First-principles data

| compound | space group | method | calculated bandgap [eV] |
|---|---|---|---|
| Ac4FeAl3O12 (actinium iron aluminum oxide) | R-3m | r2SCAN+U | 2.7 |
| Mg3Al4O9 (magnesium aluminum oxide) | P-1 | HSE06 | 6.7 |
| W4(N2)(N3Br)(N3)22 | P1 | HSE06+D3 | 2.6 |
| Mg6Zr2C (magnesium zirconium carbide) | P-3m1 | r2SCAN | 0.0 |